Task: estimate the DFT-r2SCAN result for the strontium terbium sulfide SrTb2S4 in No. 62.
Answer: one-dimensional rms displacement of Sr atoms at 298 K 0.102 Å, one-dimensional rms displacement of Tb atoms at 298 K 0.086 Å and one-dimensional rms displacement of S atoms at 298 K 0.093 Å

Q: What does DFT-r2SCAN give for the thulium copper tungsten oxide TmCuW2O8 in No. 13?
A: The one-dimensional rms displacement of Tm atoms at 298 K is 0.085 Å, the one-dimensional rms displacement of Cu atoms at 298 K is 0.122 Å, the one-dimensional rms displacement of W atoms at 298 K is 0.072 Å and the one-dimensional rms displacement of O atoms at 298 K is 0.095 Å.

Task: estimate the r2SCAN+U result for Y2Ni2O7 in Fd-3m.
Answer: one-dimensional rms displacement of Y atoms at 298 K 0.070 Å, one-dimensional rms displacement of Ni atoms at 298 K 0.049 Å and one-dimensional rms displacement of O atoms at 298 K 0.067 Å

Task: estimate the DFT-r2SCAN result for the gadolinium rhodium carbide GdRh3C in No. 221.
Answer: one-dimensional rms displacement of Gd atoms at 298 K 0.072 Å, one-dimensional rms displacement of Rh atoms at 298 K 0.076 Å and one-dimensional rms displacement of C atoms at 298 K 0.079 Å

Task: estimate the r2SCAN+rVV10 result for 2H-NbS2 in P63/mmc.
Answer: one-dimensional rms displacement of Nb atoms at 298 K 0.078 Å and one-dimensional rms displacement of S atoms at 298 K 0.085 Å

Q: What does r2SCAN+U give for Ca2CoTeO6 in P21/c?
A: The one-dimensional rms displacement of Ca atoms at 298 K is 0.081 Å, the one-dimensional rms displacement of Co atoms at 298 K is 0.070 Å, the one-dimensional rms displacement of Te atoms at 298 K is 0.054 Å and the one-dimensional rms displacement of O atoms at 298 K is 0.083 Å.

Q: What does DFT-r2SCAN give for cubic zinc thioindate in No. 227?
A: The one-dimensional rms displacement of Zn atoms at 298 K is 0.105 Å, the one-dimensional rms displacement of In atoms at 298 K is 0.101 Å and the one-dimensional rms displacement of S atoms at 298 K is 0.091 Å.

Q: What does DFT-r2SCAN give for Na4UO5 in I4/m?
A: The one-dimensional rms displacement of Na atoms at 298 K is 0.111 Å, the one-dimensional rms displacement of U atoms at 298 K is 0.068 Å and the one-dimensional rms displacement of O atoms at 298 K is 0.091 Å.

Q: What does DFT-r2SCAN give for the zirconium niobium phosphide ZrNbP in No. 62?
A: The one-dimensional rms displacement of Zr atoms at 298 K is 0.059 Å, the one-dimensional rms displacement of Nb atoms at 298 K is 0.053 Å and the one-dimensional rms displacement of P atoms at 298 K is 0.063 Å.

Task: estimate the r2SCAN+rVV10 result for the potassium magnesium bromide K6MgBr8 in No. 225.
Answer: one-dimensional rms displacement of K atoms at 298 K 0.167 Å, one-dimensional rms displacement of Mg atoms at 298 K 0.145 Å and one-dimensional rms displacement of Br atoms at 298 K 0.155 Å

Task: estimate the DFT-r2SCAN result for chalcopyrite copper thiogallate.
Answer: one-dimensional rms displacement of Cu atoms at 298 K 0.116 Å, one-dimensional rms displacement of Ga atoms at 298 K 0.088 Å and one-dimensional rms displacement of S atoms at 298 K 0.087 Å

Task: estimate the DFT-r2SCAN result for brownmillerite-type Sr2In2O5.
Answer: one-dimensional rms displacement of Sr atoms at 298 K 0.089 Å, one-dimensional rms displacement of In atoms at 298 K 0.075 Å and one-dimensional rms displacement of O atoms at 298 K 0.100 Å

Q: What does DFT-r2SCAN give for calcite-type magnesium carbonate?
A: The one-dimensional rms displacement of Mg atoms at 298 K is 0.074 Å, the one-dimensional rms displacement of C atoms at 298 K is 0.067 Å and the one-dimensional rms displacement of O atoms at 298 K is 0.078 Å.

Task: estimate the DFT-r2SCAN result for ScHfTaO6 in P42nm.
Answer: one-dimensional rms displacement of Sc atoms at 298 K 0.066 Å, one-dimensional rms displacement of Hf atoms at 298 K 0.061 Å, one-dimensional rms displacement of Ta atoms at 298 K 0.057 Å and one-dimensional rms displacement of O atoms at 298 K 0.074 Å

Task: estimate the r2SCAN+rVV10 result for the barium magnesium arsenide Ba2MgAs2 in No. 36.
Answer: one-dimensional rms displacement of Ba atoms at 298 K 0.108 Å, one-dimensional rms displacement of Mg atoms at 298 K 0.111 Å and one-dimensional rms displacement of As atoms at 298 K 0.101 Å

Q: What does DFT-r2SCAN give for Sr4GeN4 in No. 15?
A: The one-dimensional rms displacement of Sr atoms at 298 K is 0.091 Å, the one-dimensional rms displacement of Ge atoms at 298 K is 0.073 Å and the one-dimensional rms displacement of N atoms at 298 K is 0.098 Å.

Task: estimate the DFT-r2SCAN result for NiAs-type titanium monoarsenide in No. 194.
Answer: one-dimensional rms displacement of Ti atoms at 298 K 0.075 Å and one-dimensional rms displacement of As atoms at 298 K 0.068 Å

Q: What does DFT-r2SCAN give for the sodium protactinium sulfide Na5PaS5 in No. 12?
A: The one-dimensional rms displacement of Na atoms at 298 K is 0.140 Å, the one-dimensional rms displacement of Pa atoms at 298 K is 0.085 Å and the one-dimensional rms displacement of S atoms at 298 K is 0.110 Å.

Q: What does DFT-r2SCAN give for the zinc manganese chromium sulfide ZnMnCrS4 in No. 74?
A: The one-dimensional rms displacement of Zn atoms at 298 K is 0.095 Å, the one-dimensional rms displacement of Mn atoms at 298 K is 0.087 Å, the one-dimensional rms displacement of Cr atoms at 298 K is 0.079 Å and the one-dimensional rms displacement of S atoms at 298 K is 0.088 Å.

Task: estimate the r2SCAN+rVV10 result for ScSbSe3 in P21/m.
Answer: one-dimensional rms displacement of Sc atoms at 298 K 0.099 Å, one-dimensional rms displacement of Sb atoms at 298 K 0.107 Å and one-dimensional rms displacement of Se atoms at 298 K 0.101 Å

Task: estimate the DFT-r2SCAN result for ZrCu2Zn in Fm-3m.
Answer: one-dimensional rms displacement of Zr atoms at 298 K 0.083 Å, one-dimensional rms displacement of Cu atoms at 298 K 0.106 Å and one-dimensional rms displacement of Zn atoms at 298 K 0.085 Å

Q: What does DFT-r2SCAN give for Li3VO4 in Pmn21?
A: The one-dimensional rms displacement of Li atoms at 298 K is 0.112 Å, the one-dimensional rms displacement of V atoms at 298 K is 0.077 Å and the one-dimensional rms displacement of O atoms at 298 K is 0.095 Å.

Task: estimate the DFT-r2SCAN result for the zinc gallium aluminum selenide ZnGaAlSe4 in No. 82.
Answer: one-dimensional rms displacement of Zn atoms at 298 K 0.112 Å, one-dimensional rms displacement of Ga atoms at 298 K 0.098 Å, one-dimensional rms displacement of Al atoms at 298 K 0.097 Å and one-dimensional rms displacement of Se atoms at 298 K 0.097 Å

Task: estimate the DFT-r2SCAN result for perovskite-type LaRh3B.
Answer: one-dimensional rms displacement of La atoms at 298 K 0.074 Å, one-dimensional rms displacement of Rh atoms at 298 K 0.076 Å and one-dimensional rms displacement of B atoms at 298 K 0.082 Å